Simulation summary

Compound & Symmetry & Method & Result \\
\hline
tetragonal FeCo$_2$NiN & P4/mmm, no. 123 & DFT-r2SCAN & reflectance (450 nm) 51 %; reflectance (550 nm) 49 %; reflectance (633 nm) 52 %; reflectance (650 nm) 52 % \\
monoclinic Bi$_2$FeO(SeO$_3$)$_2$Cl$_3$ & P2$_1$/m, no. 11 & r2SCAN+U+rVV10 shifted to the HSE06 gap & refractive index at 589 nm (at 49° from c) 2.24; refractive index at 589 nm (along b) 2.29; refractive index at 589 nm (at 32° from a) 2.31 \\
monoclinic Ba$_2$GaSn & P2$_1$/m, no. 11 & DFT-r2SCAN & energy above hull 45 meV/atom; cohesive energy 3.22 eV/atom; density 5.05 g/cm³; formation energy with spin-orbit coupling -0.677 eV/atom \\
monoclinic K$_2$IrO$_4$ & C2/m, no. 12 & DFT-r2SCAN & mean Bader basin volume (K) 17.7 Å³; mean Bader basin volume (Ir) 11.4 Å³; mean Bader basin volume (O) 13.9 Å³ \\
monoclinic Ag$_5$Al$_2$ & C2/c, no. 15 & DFT-r2SCAN & mean interband ε2 from 800 to 2500 nm 34 \\
C6H18N2O10Te2V2 & P21/c & r2SCAN+U+rVV10 shifted to the HSE06 gap & refractive index at 589 nm (along b) 1.86; refractive index at 589 nm (at 17° from a) 1.94; refractive index at 589 nm (at 32° from c) 1.97 \\
tetragonal YTiSn & P4/nmm, no. 129 & DFT-r2SCAN & nearest neighbours (Ti–Sn) 2.91 Å; nearest neighbours (Y–Sn) 3.11 Å \\
orthorhombic Ti$_4$CuN$_2$ & Cmcm, no. 63 & DFT-r2SCAN & energy of formation -1.25 eV/atom \\
monoclinic Li$_2$PuZr$_2$Se$_6$ & C2/m, no. 12 & DFT-r2SCAN & states at the Fermi level 0.35 per eV per atom \\
Mg3NpN4 & I4/mmm & r2SCAN shifted to the HSE06 gap & theoretical onset above band gap 0.63 eV; onset of direct absorption at 10 per μm 3.22 eV; direct absorption at 589 nm 0.00 per μm; efficiency of an ideal solar cell 0.5 μm thick by direct absorption 4.2 % \\
tetragonal PdGaSb & P4$_2$/mmc, no. 131 & DFT-r2SCAN & interband ε2 (3 eV) 9.3; interband ε2 (5 eV) 8.0 \\
KTP-type TlTiO(PO$_4$) & - & DFT-r2SCAN & electrons per atom (filled shells, Tl 6s) 1.9; band centre from the valence band top (filled shells, Tl 6s) -2.23 eV; electrons per atom (filled shells, Tl 6p) 0.5; band centre from the valence band top (filled shells, Tl 6p) -3.19 eV; electrons per atom (filled shells, Ti 3d) 1.9; band centre from the valence band top (filled shells, Ti 3d) -3.46 eV \\